Computed values

pseudomorphic tungsten on iridium (100), coverage of 1 monolayer by r2SCAN+rVV10 → surface work function 5.19 eV, shortest distance between the first layer and substrate Ir atoms 2.70 angstrom, mean Bader charge per first-layer atom 0.44 e, layer-resolved Hirshfeld spin moment per atom of the top layer, absolute value 0.00 μB, surface d-band center vs. EF, top layer -0.15 eV
clean (0001) surface of ruthenium, full inhibitor layer of acetylacetone (enol) (bound by Hacac → C5H7O2* + ½ H2), lateral cell area 1.57 nm², 2.5 molecules per square nanometre by r2SCAN+rVV10 → workfunction 3.36 eV